DFT results

With r²SCAN+rVV10, we obtain for orthorhombic GdFe(CN)6·4H2O [#63] an O–H nearest-neighbor distance of 0.97 Å, a C–N nearest-neighbor distance of 1.16 Å, a Fe–C nearest-neighbor distance of 1.89 Å and a Gd–O nearest-neighbor distance of 2.36 Å. With r2SCAN meta-GGA, we obtain for tetragonal Sc3Pd12Zn [#123] a Pd–Pd nearest-neighbor distance of 2.74 Å, a Pd–Zn nearest-neighbor distance of 2.74 Å and a Sc–Pd nearest-neighbor distance of 2.79 Å. With r2SCAN meta-GGA, we obtain for cubic MnRhZn6 [#225] a Mn–Zn nearest-neighbor distance of 2.68 Å and a Rh–Zn nearest-neighbor distance of 2.68 Å. Calculations on rhombohedral ordered Mg0.5Zn0.5TiPt2 [#166] with r2SCAN meta-GGA yield a Ti–Pt nearest-neighbor distance of 2.68 Å, a Pt–Zn nearest-neighbor distance of 2.69 Å and a Mg–Pt nearest-neighbor distance of 2.71 Å. Calculations on orthorhombic RbPdPu2S4 [#63] with r2SCAN meta-GGA yield a Pd–S nearest-neighbor distance of 2.39 Å, a Pu–S nearest-neighbor distance of 2.75 Å and a Rb–S nearest-neighbor distance of 3.23 Å. Calculations on tetragonal V4N3 [#139] with r2SCAN meta-GGA yield a V–N nearest-neighbor distance of 1.99 Å. With r2SCAN meta-GGA, we obtain for tetragonal SrCu2Au4 [#139] a Cu–Cu nearest-neighbor distance of 2.61 Å, an Au–Au nearest-neighbor distance of 2.79 Å and a Sr–Au nearest-neighbor distance of 3.00 Å. With r2SCAN meta-GGA, we obtain for tetragonal Zr2PdPtCu2Al2 [#115] a Cu–Al nearest-neighbor distance of 2.74 Å, a Pd–Al nearest-neighbor distance of 2.74 Å, a Zr–Cu nearest-neighbor distance of 2.74 Å, a Zr–Pd nearest-neighbor distance of 2.74 Å and a Zr–Pt nearest-neighbor distance of 2.74 Å. Calculations on triclinic Nd2(C2O4)3·6H2O [#2] with r²SCAN+rVV10 yield a H–O nearest-neighbor distance of 0.97 Å, a C–O nearest-neighbor distance of 1.25 Å and a Nd–O nearest-neighbor distance of 2.45 Å. Calculations on trigonal Tl2Ni3PdSe6 [#164] with r2SCAN meta-GGA yield a Ni–Se nearest-neighbor distance of 2.34 Å, a Pd–Se nearest-neighbor distance of 2.51 Å and a Tl–Ni nearest-neighbor distance of 2.90 Å. With r2SCAN meta-GGA, we obtain for orthorhombic ordered Hf0.5Ti0.5Cu [#59] a Ti–Cu nearest-neighbor distance of 2.65 Å and a Hf–Cu nearest-neighbor distance of 2.67 Å. Calculations on monoclinic BaGaThN3 [#11] with r2SCAN meta-GGA yield a Ga–N nearest-neighbor distance of 1.89 Å, a Th–N nearest-neighbor distance of 2.32 Å and a Ba–N nearest-neighbor distance of 2.73 Å. Calculations on triclinic V3O2F6 [#2] with r²SCAN+U yield a V–O nearest-neighbor distance of 1.74 Å and a V–F nearest-neighbor distance of 1.90 Å. Calculations on hexagonal Ba5O(PO4)3 [#176] with r2SCAN meta-GGA yield a P–O nearest-neighbor distance of 1.55 Å and a Ba–O nearest-neighbor distance of 2.63 Å. Calculations on Sc3AuZn2 [P4/mmm] with r2SCAN meta-GGA yield a Sc–Zn nearest-neighbor distance of 2.86 Å and a Sc–Au nearest-neighbor distance of 2.92 Å. With r2SCAN meta-GGA, we obtain for tetragonal ZnGa8Al5 [#82] a Ga–Al nearest-neighbor distance of 2.59 Å, a Ga–Ga nearest-neighbor distance of 2.63 Å and a Zn–Ga nearest-neighbor distance of 2.64 Å. Calculations on Ac2SbH3 [C2/m] with r2SCAN meta-GGA yield a H–H nearest-neighbor distance of 2.34 Å, an Ac–H nearest-neighbor distance of 2.43 Å and an Ac–Sb nearest-neighbor distance of 3.38 Å. With r2SCAN meta-GGA, we obtain for orthorhombic CaHfCu10 [#47] a Cu–Cu nearest-neighbor distance of 2.39 Å, a Hf–Cu nearest-neighbor distance of 2.77 Å and a Ca–Cu nearest-neighbor distance of 2.89 Å. Calculations on monoclinic Hf4NSe5 [#12] with r2SCAN meta-GGA yield a Hf–N nearest-neighbor distance of 2.24 Å and a Hf–Se nearest-neighbor distance of 2.61 Å. With r2SCAN meta-GGA, we obtain for MgAu14Sn [Amm2] a Mg–Au nearest-neighbor distance of 2.88 Å, an Au–Au nearest-neighbor distance of 2.89 Å and an Au–Sn nearest-neighbor distance of 2.90 Å. With r2SCAN meta-GGA, we obtain for Ti2RhIr [Cmcm] a Ti–Ir nearest-neighbor distance of 2.54 Å and a Ti–Rh nearest-neighbor distance of 2.61 Å. With r²SCAN+rVV10, we obtain for C12H12O4 [P21] a H–O nearest-neighbor distance of 0.98 Å, a C–H nearest-neighbor distance of 1.08 Å, a C–O nearest-neighbor distance of 1.23 Å and a C–C nearest-neighbor distance of 1.36 Å. With r²SCAN+U, we obtain for triclinic HgCd2PuO6 [#1] a Pu–O nearest-neighbor distance of 1.95 Å, a Hg–O nearest-neighbor distance of 2.04 Å and a Cd–O nearest-neighbor distance of 2.19 Å. Calculations on MgZn2-type ZrTc2 with r2SCAN meta-GGA yield a Tc–Tc nearest-neighbor distance of 2.52 Å and a Zr–Tc nearest-neighbor distance of 3.05 Å.